Calculated properties

PBEsol gives a two-dimensional crystal of Hf3SnSe2S6 (in-plane εxx = εyy = +0.75%) a mean distance to the closest neighbouring atom of 2.570 Å, a thickness excluding van der Waals radii of 3.261 Å, a shortest Hf–X distance (X in the first shell) of 2.538 Å and a longest Hf bond length in the first coordination shell of 2.680 Å.
PBEsol gives triclinic RbKAs2F12 (P-1, triclinic) ((001) plane strained biaxially by +1.6%, remaining dimensions unchanged) a mean distance to the closest neighbouring atom of 1.908 Å, a shortest As–X distance (X in the first shell) of 1.752 Å and a longest As bond length in the first coordination shell of 1.756 Å.
PBE+D3(BJ) predicts that trigonal In6Ga6TeS2Se9 (P31m, trigonal) ((0001) plane strained biaxially by +3.6%, remaining dimensions unchanged) has a mean distance to the closest neighbouring atom of 2.589 Å, a shortest In–X distance (X in the first shell) of 2.547 Å and a longest In bond length in the first coordination shell of 2.832 Å.
PBE predicts that cubic Au5Zn8 intermetallic (I-43m, cubic) (fixed Cu5Zn8 cell) has a mean distance to the closest neighbouring atom of 2.515 Å and an avg. 1NN shell distance (Au site) of 2.692 Å.
PBEsol predicts that trigonal manganese mercury sulfide MnHgS2 (P3m1, trigonal) (fixed CdHgS2 cell) has a mean distance to the closest neighbouring atom of 2.487 Å and an average distance from the Mn site to its 4 nearest neighbors of 2.482 Å.
PBE predicts that Co6GeSi2 (P-62m) (on the lattice of Pd6GeSi2) has a mean distance to the closest neighbouring atom of 2.511 Å and an avg. 1NN shell distance (Co site) of 2.792 Å.
r2SCAN gives orthorhombic aluminum oxide Al2O3 (Pna21, orthorhombic) ((010) plane strained biaxially by +2.4%, remaining dimensions unchanged) a mean distance to the closest neighbouring atom of 1.818 Å, a shortest Al–X distance (X in the first shell) of 1.764 Å and a longest Al bond length in the first coordination shell of 2.304 Å.
PBE predicts that a two-dimensional crystal of molybdenum niobium vanadium sulfide Mo3Nb2VS12 (in-plane εxx = εyy = -3%) has a mean distance to the closest neighbouring atom of 2.385 Å, a thickness excluding van der Waals radii of 3.204 Å, a shortest V–X distance (X in the first shell) of 2.340 Å and a longest V bond length in the first coordination shell of 2.372 Å.
PBE predicts that Pb5S2Se3 (R-3m) (+1.5% uniaxial strain along [11-20], other dimensions held) has a mean distance to the closest neighbouring atom of 3.056 Å, a shortest Pb–X distance (X in the first shell) of 3.013 Å and a longest Pb bond length in the first coordination shell of 3.119 Å.
r2SCAN predicts that monoclinic Si5C3 (Cm, monoclinic) ((001) plane strained biaxially by -2.4%, remaining dimensions unchanged) has a mean distance to the closest neighbouring atom of 1.831 Å, a shortest Si–X distance (X in the first shell) of 1.848 Å and a longest Si bond length in the first coordination shell of 2.249 Å.
PBEsol gives orthorhombic titanium iridium oxide TiIr3O8 (Cmmm, orthorhombic) (+2% strain along the [001] axis, no transverse cell relaxation) a mean distance to the closest neighbouring atom of 1.973 Å, a shortest Ti–X distance (X in the first shell) of 1.972 Å and a longest Ti bond length in the first coordination shell of 1.979 Å.
r2SCAN gives monoclinic NbTi5C2N2 (C2, monoclinic) ((001) plane strained biaxially by +2%, remaining dimensions unchanged) a mean distance to the closest neighbouring atom of 2.129 Å, a shortest N–X distance (X in the first shell) of 2.118 Å and a longest N bond length in the first coordination shell of 2.175 Å.
r2SCAN predicts that triclinic lanthanum lutetium scandium oxide La4LuSc3O12 (P-1, triclinic) (+2% strain along the [001] axis, no transverse cell relaxation) has a mean distance to the closest neighbouring atom of 2.180 Å, a shortest La–X distance (X in the first shell) of 2.385 Å and a longest La bond length in the first coordination shell of 3.054 Å.
PBE predicts that hexagonal GdAuIn intermetallic (P-62m, hexagonal) (shear strain of +1.5% between the [11-20] and [0001] directions) has a mean distance to the closest neighbouring atom of 2.954 Å, a shortest Au–X distance (X in the first shell) of 2.847 Å and a longest Au bond length in the first coordination shell of 3.166 Å.
PBEsol gives TaWMo3P5 (P3m1) (-2.4% biaxial strain in the (10-10) plane, other dimensions held) a mean distance to the closest neighbouring atom of 2.405 Å, a shortest W–X distance (X in the first shell) of 2.405 Å and a longest W bond length in the first coordination shell of 2.417 Å.
PBE predicts that Ag2TaNbO6 (R3) (on the lattice of Na2TaNbO6) has a mean distance to the closest neighbouring atom of 2.032 Å and an average distance from the Ag site to its 6 nearest neighbors of 2.594 Å.
r2SCAN predicts that hexagonal NiCu2Sn intermetallic (P-6m2, hexagonal) (fixed AgCu2Sn cell) has a mean distance to the closest neighbouring atom of 2.503 Å and an average distance from the Ni site to its 6 nearest neighbors of 2.649 Å.
PBEsol predicts that a two-dimensional crystal of TaVS2Se2 (fixed TaNbS2Se2 cell) has a mean distance to the closest neighbouring atom of 2.439 Å, a thickness excluding van der Waals radii of 3.302 Å and an average distance from the V site to its 6 nearest neighbors of 2.430 Å.
PBEsol predicts that tetragonal Ga3PSb2 (I-4m2, tetragonal) (fixed Al3PSb2 cell) has a mean distance to the closest neighbouring atom of 2.537 Å and an average distance from the Ga site to its 4 nearest neighbors of 2.566 Å.
PBE predicts that tetragonal thallium cadmium tin telluride Tl2CdSnTe4 (I-42m, tetragonal) (+1.5% strain along the [110] axis, no transverse cell relaxation) has a mean distance to the closest neighbouring atom of 3.037 Å, a shortest Tl–X distance (X in the first shell) of 3.655 Å and a longest Tl bond length in the first coordination shell of 3.762 Å.
PBEsol gives cubic potassium copper hydride KCuH3 (Pm-3m, cubic) (fixed KCrH3 cell) a mean distance to the closest neighbouring atom of 2.082 Å and an average distance from the Cu site to its 6 nearest neighbors of 1.923 Å.
PBEsol gives monoclinic scandium indium nitride Sc2InN3 (C2/m, monoclinic) (shear strain of +3% between the [010] and [100] directions) a mean distance to the closest neighbouring atom of 2.236 Å, a shortest N–X distance (X in the first shell) of 2.194 Å and a longest N bond length in the first coordination shell of 2.340 Å.
PBEsol gives a two-dimensional crystal of gallium telluride GaTe (in-plane εxx = εyy = -1%) a mean distance to the closest neighbouring atom of 2.544 Å, a thickness excluding van der Waals radii of 5.027 Å, a shortest Te–X distance (X in the first shell) of 2.653 Å and a longest Te bond length in the first coordination shell of 2.653 Å.
PBEsol predicts that rhombohedral yttrium scandium indium nitride Y2Sc3In2N7 (R3m, rhombohedral) ((0001) plane strained biaxially by +1%, remaining dimensions unchanged) has a mean distance to the closest neighbouring atom of 2.310 Å, a shortest In–X distance (X in the first shell) of 2.340 Å and a longest In bond length in the first coordination shell of 2.358 Å.
PBEsol predicts that a two-dimensional crystal of gallium selenide GaSe (in-plane εxx = εyy = +1.6%) has a mean distance to the closest neighbouring atom of 2.465 Å, a thickness excluding van der Waals radii of 4.754 Å, a shortest Se–X distance (X in the first shell) of 2.486 Å and a longest Se bond length in the first coordination shell of 2.486 Å.
PBEsol gives monoclinic scandium indium gallium nitride Sc2InGa3N6 (Pm, monoclinic) ((010) plane strained biaxially by +1.5%, remaining dimensions unchanged) a mean distance to the closest neighbouring atom of 2.158 Å, a shortest Sc–X distance (X in the first shell) of 2.197 Å and a longest Sc bond length in the first coordination shell of 2.318 Å.
PBEsol gives willemite-II Si3N4 ((110) plane strained biaxially by -4.5%, remaining dimensions unchanged) a mean distance to the closest neighbouring atom of 1.695 Å, a shortest Si–X distance (X in the first shell) of 1.692 Å and a longest Si bond length in the first coordination shell of 1.713 Å.
PBEsol gives a sheet of BiSbSeTe2 (-1.5% biaxial strain in its plane) a mean distance to the closest neighbouring atom of 2.983 Å, a thickness excluding van der Waals radii of 7.231 Å, a shortest Te–X distance (X in the first shell) of 2.959 Å and a longest Te bond length in the first coordination shell of 3.008 Å.
PBEsol gives tetragonal hafnium molybdenum sulfide HfMoS4 (P-4m2, tetragonal) (fixed HfZrS4 cell) a mean distance to the closest neighbouring atom of 2.557 Å and an average distance from the Mo site to its 4 nearest neighbors of 2.529 Å.
r2SCAN predicts that AgI (Cmcm) (on the lattice of InI) has a mean distance to the closest neighbouring atom of 2.762 Å and an average distance from the Ag site to its 7 nearest neighbors of 3.569 Å.
PBEsol gives tetragonal calcium nickel phosphide CaNi2P2 (I4/mmm, tetragonal) (fixed LaNi2P2 cell) a mean distance to the closest neighbouring atom of 2.447 Å and an average distance from the Ca site to its 16 nearest neighbors of 3.073 Å.
r2SCAN predicts that TaNbN2 (Pmma) (+1% uniaxial strain along [010], other dimensions held) has a mean distance to the closest neighbouring atom of 2.212 Å, a shortest Ta–X distance (X in the first shell) of 2.207 Å and a longest Ta bond length in the first coordination shell of 2.224 Å.